DFT results

Q: What does r²SCAN with HSE06 band edges give for O on N's site in Sr5Ti2N6 (space group C2/c) (site 8f at 0.06 0.48 0.38) (remark: further charges may be stable)?
A: The transition level below conduction band (+1/0) is 0.33 eV.

Q: What does DD-RSH-CAM give for V on Y's site in tetragonal YOF (space group P4/nmm)?
A: The transition level below conduction band (0/-1) is 3.23 eV.